Within DFT-LDA, Zr (Fm-3m) is found to have a density of states within about 0.4 eV of the Fermi level of 1.369 states/eV per atom and a highest zone-centre vibration of the computed cell of 195.2 cm⁻¹.
Within rVV10, HfV2SnS8 (P2/m) (on the lattice of TiV2SnS8) is found to have a density of states within about 0.4 eV of the Fermi level of 0.508 states/eV per atom, a spin polarisation near the Fermi level of 65.51 %, a shear modulus (Hill average) of 27.55 GPa, a Young's modulus (Hill average) of 69.97 GPa, a largest spin moment on one atom of 1.049 μB and a Poisson's ratio (Hill average) of 0.270.
Within r2SCAN-L, VWO4 (Pmc21) (on the lattice of TiVO4) is found to have a density of states within about 0.4 eV of the Fermi level of 0.375 states/eV per atom, a spin polarisation near the Fermi level of 42.64 % and a largest spin moment on one atom of 1.708 μB.
Co6PtGe4 (P3m1) was studied in TASK, where its density of states within about 0.4 eV of the Fermi level equals 0.806 states/eV per atom, its spin polarisation near the Fermi level equals -55.56 % and its largest spin moment on one atom equals 1.994 μB.
AlHfZr4N6 (#12) (-1% isotropic strain within the (001) plane) was studied in GGA-PBEsol, where its density of states within about 0.4 eV of the Fermi level equals 0.280 states/eV per atom, its energy relative to the unstrained cell equals 3.133 meV/atom and its mean in-plane stress, positive in tension equals -3.968 GPa.
Within r2SCAN meta-GGA, Ta2Nb2MoP5 (P-6m2) (-2.25% uniaxial strain along [11-20]) is found to have a density of states within about 0.4 eV of the Fermi level of 0.284 states/eV per atom, an energy relative to the unstrained cell of 6.428 meV/atom and a uniaxial stress, positive in tension of -5.859 GPa.
Within SCAN+rVV10, In3B3N4P2 (#38) (P = 15 GPa) is found to have a density of states within about 0.4 eV of the Fermi level of 0.193 states/eV per atom.
Within r2SCAN meta-GGA, In2AlCu3Ag6 (#12) is found to have a density of states within about 0.4 eV of the Fermi level of 0.279 states/eV per atom.
Within r2SCAN+SOC, CdAl5 (#51) (in the Al5Zn lattice) is found to have a density of states within about 0.4 eV of the Fermi level of 0.335 states/eV per atom.
Rh4Ni3PtGe4 (P-43m) (at 9 GPa) was studied in OFR2, where its density of states within about 0.4 eV of the Fermi level equals 0.434 states/eV per atom.
NiSiP2 (#46) was studied in GGA-PBEsol, where its density of states within about 0.4 eV of the Fermi level equals 0.470 states/eV per atom.
Within DFT-LDA, CuMnZr2 (#71) is found to have a density of states within about 0.4 eV of the Fermi level of 0.925 states/eV per atom.
Within GGA-PBEsol, Pb4Fe3 (#12) (in the Fe3Sn4 lattice) is found to have a density of states within about 0.4 eV of the Fermi level of 0.717 states/eV per atom and a largest spin moment on one atom of 2.117 μB.
Within DFT-LDA, GaZr4B (#124) is found to have a density of states within about 0.4 eV of the Fermi level of 1.033 states/eV per atom.
Sn4Hg4S2Te5Se (#10) was studied in v2-sregTM, where its density of states within about 0.4 eV of the Fermi level equals 0.343 states/eV per atom.
GeGa4STe6 (#164) (in the GeIn4STe6 lattice) was studied in rev-vdW-DF2, where its density of states within about 0.4 eV of the Fermi level equals 0.495 states/eV per atom.
Within GGA-PBEsol, NiAgCu12Ge2 (Imm2) (-2.4% biaxial strain in the (001) plane) is found to have a density of states within about 0.4 eV of the Fermi level of 0.336 states/eV per atom, an energy relative to the unstrained cell of 11.15 meV/atom and a mean in-plane stress, positive in tension of -5.991 GPa.
Co2Mn2Y (#139) (+0.5% isotropic strain within the (110) plane) was studied in r2SCAN meta-GGA (remark: doubtful), where its density of states within about 0.4 eV of the Fermi level equals 0.597 states/eV per atom, its largest spin moment on one atom equals 3.453 μB, its energy relative to the unstrained cell equals 0.503 meV/atom and its mean in-plane stress, positive in tension equals 1.045 GPa.
V2Sr3Se7 (#139) (P = 1.5 GPa) was studied in r2SCAN meta-GGA, where its density of states within about 0.4 eV of the Fermi level equals 0.559 states/eV per atom, its spin polarisation near the Fermi level equals 69.93 % and its largest spin moment on one atom equals 1.449 μB.
Mg2In3MnS8 (R-3m) (at 1.5 GPa) was studied in r2SCAN meta-GGA, where its density of states within about 0.4 eV of the Fermi level equals 0.143 states/eV per atom, its spin polarisation near the Fermi level equals 99.77 % and its largest spin moment on one atom equals 3.952 μB.
Within AM05, In5Pt2Hf4 (#10) (-2.25% isotropic strain within the (001) plane) is found to have a density of states within about 0.4 eV of the Fermi level of 0.542 states/eV per atom.
Al8Co2Ni2W3Ru (#69) was studied in r2SCAN+rVV10, where its density of states within about 0.4 eV of the Fermi level equals 0.603 states/eV per atom.
PtMn (P4/mmm) (+1.5% uniaxial strain along [100]) was studied in r2SCAN meta-GGA (remark: doubtful: the run may have ended in a false, metastable or unconverged electronic or spin state), where its density of states within about 0.4 eV of the Fermi level equals 0.352 states/eV per atom and its largest spin moment on one atom equals 3.915 μB. Measurements on unstrained PtMn (tetragonal, P4/mmm) find an ordered moment of 4.3 μB (for Mn, 290 K).
PtAl2Fe9 (#164) (in the Fe9Al2In lattice) was studied in r2SCAN meta-GGA, where its density of states within about 0.4 eV of the Fermi level equals 0.687 states/eV per atom, its spin polarisation near the Fermi level equals -56.92 %, its elastic constant C11 equals 216.9 GPa, its elastic constant C12 equals 154.0 GPa, its elastic constant C13 equals 99.79 GPa and its elastic constant C33 equals 237.2 GPa.